First-principles data

| Formula | Space group | Functional | Density [g/cm³] | Energy above competing phases [meV/atom] | Cohesive energy [eV/atom] | States at Fermi level [per eV per atom] |
|---|---|---|---|---|---|---|
| orthorhombic Nb2LiO5 | Cmcm | r²SCAN | 4.52 | 50 | 6.33 | 0.14 |